With r2SCAN meta-GGA, we obtain for B₆Er₂Ni₃ in Cmmm an ε″ (interband, 3 eV) of 12 and an ε″ (interband, 5 eV) of 6.1.
Calculations on AlIr₂La₂ in Immm with r2SCAN meta-GGA yield a partial DOS of La 5d states at E_F per eV and La atom of 0.60, a partial DOS of La 4f states at E_F per eV and La atom of 0.081, a partial DOS of Ir 5d states at E_F per eV and Ir atom of 0.36 and a partial DOS of Al 3p states at E_F per eV and Al atom of 0.57.
Calculations on Al₉MgNi₃ in C2/m with r2SCAN meta-GGA yield a second-order elastic constant C46 of 0.7 GPa.
Calculations on jadarite (B₃HLiNaO₈Si) with r2SCAN meta-GGA yield a 1s orbital population per H atom (occupied states) of 0.4, a centroid of the occupied H 1s PDOS (E_VBM = 0) of -6.88 eV, a 3p orbital population per Si atom (occupied states) of 0.9, a centroid of the occupied Si 3p PDOS (E_VBM = 0) of -4.59 eV, a 2p orbital population per B atom (occupied states) of 1.1 and a centroid of the occupied B 2p PDOS (E_VBM = 0) of -5.15 eV.